DFT results

Crystal & Symmetry & Theory & Heat of formation [eV/atom] \\
\hline
Zr₂HfSeSTe₄ & No. 8 & rev-vdW-DF2 & -1.08 \\
Cu$_3$O & P$\bar{3}$1m, No. 162 & r2SCAN & -0.27 \\